Calculated properties

trigonal Ni2MnO6 (space group P-31m); r2SCAN+U+rVV10; G-modulus: 50 GPa; Young's modulus (Y): 124 GPa
triclinic CuZn9O10 (space group P1); r2SCAN+U+rVV10; G-modulus: 36.4 GPa; Young's modulus (Y): 101 GPa
triclinic Sn3Te2S10 (space group P-1); r2SCAN+rVV10; cell volume per atom: 24.0 Å^3/atom
Cr5O9 (space group C2/c); r2SCAN+U; maximum on-site magnetic moment: 2.28 μB; volume magnetization μ_0M: 1.03 T; modulus of the electron spin polarization P(E_F): 100 %; FM stabilisation energy against the most favourable competing order: 23 meV per magnetic atom
Y4O5 (space group P2); r2SCAN+rVV10 (remark: the magnetic order is undecided); maximum on-site magnetic moment: 0.70 μB; volume magnetization μ_0M: 0.02 T; FM stabilisation energy against the most favourable competing order: 0.0 meV per magnetic atom
monoclinic Sr5V6O18 (space group Pc); r2SCAN; net magnetization: 0.00 μB/atom
triclinic V3PdSb3 (space group P1); r2SCAN+rVV10; net magnetization: 0.00 μB/atom
orthorhombic CsFeMoO5 (space group P212121); HSE06; calculated minimum direct energy gap: 4.17 eV
orthorhombic YMoSe3 (space group Pnma); r2SCAN+rVV10; maximum on-site magnetic moment: 1.09 μB; volume magnetization μ_0M: 0.00 T; FM stabilisation energy against the most favourable competing order: -140 meV per magnetic atom
hexagonal NbMoN2 (space group P-6m2); r2SCAN; net magnetization: 0.00 μB/atom
orthorhombic lithium iron nitride (space group Ibam); LDA; maximum on-site magnetic moment: 1.73 μB; volume magnetization μ_0M: 0.00 T; FM stabilisation energy against the most favourable competing order: -92 meV per magnetic atom
rhombohedral Ge3TaSb23Se43 (space group R3); r2SCAN+rVV10; exfoliation energy: 6.0 meV Å⁻²; IP of the freestanding monolayer: 5.55 eV; net sheet magnetisation of a free-standing layer: 0 μB per nm²; calculated smallest direct bandgap minus fundamental bandgap of an isolated layer: 0.07 eV; calculated band gap increase from bulk to freestanding monolayer: 0.05 eV
Li8LuScTi4Te13 (space group P3m1); r2SCAN; formation enthalpy: -1.09 eV per atom
rhombohedral In2Ge2S3 (space group R3m); r2SCAN+rVV10; formation enthalpy: -0.50 eV per atom
monoclinic AlIrO3 (space group C2/m); r2SCAN; formation enthalpy: -1.84 eV per atom
tetragonal Ag2CrSi (space group P4/nmm); r2SCAN; cell volume per atom: 14.7 Å^3/atom